According to DFT (LDA), trigonal Ag2 Ca1 Te2 [P-3m1] has an elastic stiffness constant C13 of 41.96 GPa, an elastic stiffness constant C33 of 82.49 GPa, an elastic stiffness constant C44 of 11.19 GPa, a Poisson's ratio (Voigt–Reuss–Hill average) of 0.374, a longitudinal sound speed in the polycrystalline material of 3.414 km/s and a S-wave velocity of the polycrystalline material of 1.529 km/s.

At the DFT (r2SCAN) level, monoclinic Fe1 Ni10 Pt1 [C2/m] shows a min. Pt–1NN distance of 2.511 Å and a longest Pt bond length in the first coordination shell of 2.540 Å.

At the DFT (r2SCAN) level, monoclinic barium diazenide [C2/c] shows a formation energy from the elements of -0.7 eV atom⁻¹. As measured, it has a formation enthalpy of -41 kcal/mol (298 K).

At the hybrid DFT (HSE06) level, tetragonal Hf1 P2 Ru2 Zr1 [P-4m2] shows a formation energy from the elements of -0.7 eV atom⁻¹.